Computed values

According to DFT (PBEsol), BiScBa2O6 [Fm-3m] has an atomic volume of 14.5 Å³ per atom. According to MACE-MPA-0 (machine-learned potential), Al3NiCa3Si2 [P-62m] has an atomic volume of 19.4 Å³ per atom.